First-principles data

Within PBEsol, titanium at the europium position (Ti_Eu) in Bi2EuO4Br (P4/mmm) (1 out of 4) is found to have a substitution energy of 0.55 eV.

Within r2SCAN, the Ga2In2N3As (11-20) surface (R3m) (film 3.5 angstroms in thickness) is found to have a calculated smallest direct gap of 2.027 eV.

Hf5Ru4Co (P4/mmm) was studied in PBEsol (remark: without LO-TO splitting), where its highest zone-center phonon frequency equals 216 cm-1.

Within HISS, the (100) surface of TiCu4 (Pnma) (4.5 Å film) is found to have a density of states within about 0.4 eV of the Fermi level of 0.387 states/eV per atom.

Lutetium at the gold position (Lu_Au) in Au2Ti (I4/mmm) (1 out of 18) was studied in MACE-MPA-0 (machine-learned potential), where its substitution energy equals 0.91 eV.

Ga2MgGeN4 (Pmm2) was studied in HSE06, where its onset of strong absorption (10 per μm) equals 4.722 eV, its reflectance at 589 nm equals 14.08 %, its refractive index at 589 nm equals 2.201, its extinction coefficient at 589 nm equals 0.000, its refractive index at 193 nm equals 2.669 and its extinction coefficient at 193 nm equals 0.505.

Nb2TiVO8 (Cmmm) was studied in PBEsol, where its longitudinal speed of sound in a polycrystal equals 8.286 km/s, its transverse speed of sound in a polycrystal equals 4.328 km/s and its elastic Debye temperature equals 650.1 K.

Within r2SCAN, ordered In0.2Al0.8As0.2Sb0.6P0.2 (Cm) is found to have a calculated band gap of 1.15 eV.

Within PET-OMat-S (machine-learned potential), the PbCsBr3 (100) surface (Cmcm) (film 4.5 angstroms in thickness) is found to have a surface energy of 0.09 J/m2.

the Tl3Sr (111) surface (Pm-3m) (film 8.4 angstroms in thickness) was studied in HSE06, where its work function equals 3.21 eV.

the ordered Ba0.5Sr0.5F (11-20) surface (R-3m) (film 4.4 angstroms in thickness) was studied in PBEsol, where its surface energy equals 0.38 J/m2.

Within HSE06, oxygen at the nitrogen position (O_N) in TiHfN (P3m1) (1 out of 9) is found to have a density of states within about 0.4 eV of the Fermi level of 0.499 states/eV per atom.

Within HSE06, the ordered Sr0.5Ca0.5CuP (11-20) surface (P-3m1) (film 6.0 angstroms in thickness) (remark: doubtful: it includes the strain energy of another functional's geometry) is found to have a surface energy of 1.09 J/m2.

Within PBEsol, the ZnAgHf (11-20) surface (P-6m2) (film 6.8 angstroms in thickness) is found to have a density of states within about 0.2 eV of the Fermi level of 1.002 states/eV per atom.

The (11-20) surface of RuIr (P-6m2) (5.4 Å film) was studied in rev-vdW-DF2 (remark: doubtful: it includes the strain energy of another functional's geometry), where its surface energy equals 3.69 J/m2.

ScBiSb2S6 (Cm) was studied in r2SCAN (remark: doubtful: it includes the strain energy of another functional's geometry), where its energy of mixing from BiSbS3 and ScSbS3 in the C2/m structure equals 10.43 meV/atom.

the KClF2 (11-20) surface (R-3m) (film 13.0 angstroms in thickness) was studied in HSEsol, where its calculated smallest direct gap equals 5.187 eV.

Ca2Au4Zn3Sn (P-4m2) was studied in r²SCAN+SOC, where its density of states within about 0.4 eV of the Fermi level equals 0.365 states/eV per atom.

In2Ag3Ca2 (C2/m) was studied in r2SCAN, where its volume equals 24.1 Å³/atom.

Within PBEsol, the Al3BNP3 (010) surface (Cm) (film 7.0 angstroms in thickness) is found to have an ionization energy of 5.43 eV.

Palladium at the platinum position (Pd_Pt) in Ag3Pt (P-6m2) (1 out of 9) was studied in r²SCAN+rVV10, where its density of states within about 0.4 eV of the Fermi level equals 0.321 states/eV per atom.

Within PBEsol, Ir substituting for Pd in Pd2In3 (P-3m1) (1 in 12) is found to have a substitution energy of 0.79 eV.

ordered Sc2Te0.5Se0.5 (Cmcm) was studied in HSE06, where its formation energy equals -0.91 eV/atom.

Within HSE06, the (110) surface of YPdAuIn (F-43m) (7.2 Å film) is found to have a calculated band gap of 0.00 eV.

Within PBEsol+DMFT, antimony at the tin position (Sb_Sn) (site 2 of 3) in Sn6Mn6Lu (P6/mmm) (1 out of 18) is found to have a largest lasting moment of a d shell in the paramagnet of 3.114 μB and a largest instantaneous moment of a d shell of 3.373 μB.

Cd6ZnHgS6Te2 (P1) was studied in HSE06, where its volume equals 27.1 Å³/atom.

A neutral vacant zirconium site (Va_Zr) (next to 2 Ni and 10 Si) in NiZr2Si3 (Fmmm) (cell size N_atoms = 24) was studied in LDA, where its density of states within about 0.4 eV of the Fermi level equals 0.388 states/eV per atom.

Within HSE12s, YRe4Si2 (P42/mnm) is found to have a density of states within about 0.4 eV of the Fermi level of 0.370 states/eV per atom.

the Cu6NiPt5 (001) surface (Immm) (film 11.4 angstroms in thickness) was studied in rMS-RPBEl, where its net magnetic moment equals 0.09 μB/atom.

Ag4Pt7IrZr4 (C2/m) (dopants close together) was studied in r²SCAN+SOC, where its density of states within about 0.4 eV of the Fermi level equals 0.370 states/eV per atom.

A neutral vacant indium site (Va_In) in Sn3In3Y10 (P-62m) (32-atom simulation cell, with respect to the elemental phases) was studied in MS1 (remark: doubtful: it includes the strain energy of another functional's geometry), where its formation energy equals 2.51 eV.

Within HSE06, TiSi6C7 (Imm2) is found to have a lattice constant a of 3.100 Å, a lattice constant b of 21.91 Å and a lattice constant c of 4.393 Å.